SrMg₄Sb₂Te₂ in P-3m1 by optB86b-vdW -> formation energy -0.8 eV atom⁻¹
Li₂CaSnS₄ in Pmn2₁ by PBEsol -> formation energy -1.2 eV atom⁻¹
RbSrBiO₃ in P3 by DD-r2SCANH with spin-orbit coupling -> energy by which the lowest direct gap exceeds the band gap with the DD-r2SCANH functional 0.24 eV
RuAsSe in P2₁/c by r2SCAN+rVV10 -> magnetic moment per atom 0.0 μB/atom